First-principles data

Compound; Symmetry; Method; Cell volume per atom [Å³ per atom]
InSnBr3; No. 12; GGA-PBEsol; 34
SrPbAlTaO6; F-43m; HSE; 12